When InGe3As3Se (space group #22) (wavelength: 850, thickness: 800, diameter: 10, bias: 2.8, gap: HSE06, bands: hse06) is calculated with a photodiode's simulation (drift-diffusion, with HSE06's gap and carriers and r2SCAN's spectrum), the photodiode quantum efficiency (QE) at 850 nm is 89 % and the J_sat is 18758.4 A/cm².
When Be10O7N2 (space group #160) is calculated with r²SCAN, the decomposition energy ΔEd (compound minus competing phases) is 33 meV/atom and the cohesion energy is 6.03 eV atom⁻¹.
When the (100) PdCu3Al8 surface (space group #221) is calculated with r²SCAN, the specific surface energy is 1.68 J/m2.
We ran r²SCAN on LiTa8Mo4N16 (space group #123) and found that its bulk modulus K is 323 GPa.
When the (11-2) Sn3WO6 surface (space group #11) is calculated with r²SCAN (remark: perhaps lowered by a distortion), the specific surface energy is 0.31 J/m2.
We ran r2SCAN+rVV10 on Li7MgCu4Ge3Si (space group #111) and found that its lowest plasma energy ħω_p over all polarisations is 5.99 eV, its principal plasma energy ratio ħω_p,mid/ħω_p,max is 1, its α_sol (flat surface) is 35 %, its light transmittance τv of a layer of thickness 10 nm under daylight illumination is 87 %, its localised surface plasmon Q factor (−ε1/ε2) for 633 nm light is 1.62 and its R at 633 nm is 59 %.
When Cu2Ta4O11 (space group #20) is calculated with r2SCAN+U, the modulus of elasticity in shear is 37 GPa and the elastic modulus is 105 GPa.
When wurtzite MgS (space group P63mc) (temperature: 300) is calculated with r2SCAN+rVV10, the lattice thermal conductivity along the most conductive direction at 300 K (BTE, r2SCAN) is 40.40 W/mK, the r2SCAN-BTE orientationally averaged lattice thermal conductivity at 300 K in the isotopically pure limit is 40.89 W/mK, the proportion of heat-carrying phonon scattering due to four-phonon interactions in an r2SCAN BTE calculation at 300 K is 14.2 %, the thermal-conductivity-weighted median phonon mean free path at 300 K from r2SCAN BTE calculations is 66.8 nm, the lattice contribution to the thermal conductivity along a at 300 K (Boltzmann transport, r2SCAN functional) is 37.85 W/mK and the b-axis lattice thermal conductivity at 300 K from the Boltzmann transport equation with r2SCAN is 37.85 W/mK.
When rutile GeO2 (space group P42/mnm) is calculated with HSE06, the calculated minimum direct energy gap is 3.82 eV and the calculated fundamental gap including spin–orbit effects is 3.82 eV. Experiment gives it a band gap of 4.68 eV (rutile) and a band gap of 4.6 eV (rutile).
We ran r²SCAN on Ag2PdO3 (space group #155) and found that its net magnetization is 0.00 μB per atom.
When titanium(III) oxyfluoride (space group #14) is calculated with r2SCAN+rVV10 (remark: the magnetic order is undecided), the maximum on-site magnetic moment is 0.68 Bohr magnetons, the μ_0M_s is 0.34 T, the unsigned degree of spin polarisation at EF is 100 % and the min(E_non-FM) − EFM is 2 meV per magnetic atom.
We ran HSE06 on corrosive sublimate (space group #136) and found that its calculated energy band gap is 3.50 eV. In experiments on HgCl2 (Pnma), the band gap is 4.4 eV.
We ran r²SCAN on the (211) VTc4Si3 surface (space group #140) and found that its specific surface energy is 2.34 J/m2.
We ran HSE06+D3 on InGaTeSe (space group #160) and found that its net magnetization is 0.00 μB per atom.
When the (111) cobalt digermanide surface (space group #64) (no spin) is calculated with r²SCAN, the work function Φ is 4.63 eV.
We ran r²SCAN on Cu5ZnGe6O18 (space group P2/m) and found that its ρ is 5.03 g/cm3, its decomposition energy ΔEd (compound minus competing phases) is 43 meV/atom and its cohesion energy is 4.60 eV atom⁻¹.